DFT results

According to r²SCAN, Cd2Zn2SSe2Te in Amm2 has a volume of 26 Å³/atom.
At the MACE-MPA-0 (machine-learned potential) level, Ba2IrZnO6 in Fm-3m (at 12 GPa) (remark: not the ground state; without LO-TO splitting) shows a highest zone-center phonon frequency of 730 cm-1.
At the r²SCAN+D3(BJ) level, GaInSTe in P-3m1 (biaxial ε∥ = -1%, (0001) plane) shows a strain normal to the (0001) plane of 0.679 %.
At the LAK level, silver selenogallate (AgGaSe2) in Pmn21 shows a density of states within about 0.2 eV of the Fermi level of 0.030 states/eV per atom.
According to r²SCAN, MnRh4 in I4/m (remark: not the ground state) has a density of 11.25 g/cm³, a mean distance to the nearest neighbour of 2.667 Å, a lattice constant a of 6.000 Å, a lattice constant c of 3.825 Å and a mean distance from the Mn site to its 12 nearest neighbours of 2.693 Å.
According to r²SCAN, ordered NiGa0.5Al0.5 in P4/mmm has an elastic Debye temperature of 437.4 K.
According to PBEsol, CuIr2Ti in P4/mmm has a density of states within about 0.2 eV of the Fermi level of 0.828 states/eV per atom, a mean Fermi velocity of 2.965 10⁵ m/s, a shear modulus (Hill average) of 119.3 GPa, a Young's modulus (Hill average) of 311.4 GPa, an elastic constant C11 of 397.3 GPa and an elastic constant C12 of 196.1 GPa.
At the HSE06 level, AlGaB3N5 in R3m shows a volume of 8 Å³/atom.
According to HSE06, Y3LaSr3O9 in R3 (using the Ba3LaY3O9 cell parameters) has a calculated smallest direct gap of 4.746 eV.
According to vdW-DF3-opt2, PtCuIrNb in Pmmm has a density of states within about 0.2 eV of the Fermi level of 0.926 states/eV per atom and a mean Fermi velocity of 3.159 10⁵ m/s.
At the r²SCAN level, cadmium tin diarsenide (CdSnAs2) in P-4m2 (biaxial ε∥ = +1.2%, (001) plane) shows an energy relative to the unstrained cell of 1.677 meV/atom and a mean in-plane stress, positive in tension of 0.824 GPa.
According to PBEsol, WTa4 in R-3m (using the V4W cell parameters) has a density of states within about 0.2 eV of the Fermi level of 0.783 states/eV per atom.
At the optB88-vdW level, AuMoTiHf in P4mm shows a mean Fermi velocity of 3.853 10⁵ m/s.
According to r²SCAN+SOC, Sn2Hf2SeS in P4mm has a volume of 21 Å³/atom.
At the LDA level, Ni4Fe in I4/m shows a net magnetic moment of 1.0 μB/atom. When Ni0.8Fe0.2 (alloy, Fm-3m) is measured, the saturation moment per atom is 1 μB.
At the HSE06 level, Ga2Al2SbAs3 in Pmm2 shows a lowest optical phonon at the zone centre (negative if imaginary) of 60.24 cm⁻¹.
At the HSE06 level, Nb2Ta in Cmmm shows a calculated band gap of 0.0 eV.
At the RPA@r²SCAN level, Ta3Sb in Pm-3m shows a formation energy of -0.1 eV/atom.
At the PBEsol level, Sn3SiGe3C3 in Cm shows a formation energy of 0.5 eV/atom.
At the TASK level, AgCuB2S4 in I-4 shows a hole mass (harmonic mean over directions) of 0.950 m_e.
At the r²SCAN level, elpasolite AlLiK2H6 (at a pressure of 3 GPa) shows a lowest optical phonon at the zone centre (negative if imaginary) of 172.7 cm⁻¹, a mean electronic relative permittivity of 3.338, a long-wavelength refractive index (mean over directions) of 1.827 and a birefringence (extraordinary less ordinary index) of 0.000.
At the r²SCAN level, zinc blende gallium(III) antimonide (at a pressure of 3 GPa) shows a lattice constant a of 6.032 Å, a density of 5.794 g/cm³, a mean distance to the nearest neighbour of 2.612 Å, a shortest distance from Ga to its first shell of neighbours of 2.612 Å, a longest distance from Ga to its first shell of neighbours of 2.612 Å and a change in volume of -4.849 %. In experiments on GaSb (F-43m) at ambient pressure, a = 6.096 Å (300 K). In experiments on GaSb (zincblende, F-43m) at ambient pressure, the density is 5610 kg/m³ (298 K).
At the MACE-MPA-0 (machine-learned potential) level, SnLaZn in P4/nmm (remark: without LO-TO splitting) shows a highest zone-center phonon frequency of 153 cm-1.
According to PET-OMat-S (machine-learned potential), In2Ga3P4As in R3m has a shear modulus (Hill average) of 36.23 GPa, a Young's modulus (Hill average) of 91.20 GPa, an elastic constant C11 of 113.8 GPa, an elastic constant C12 of 36.59 GPa, an elastic constant C13 of 33.19 GPa and an elastic constant C33 of 134.6 GPa.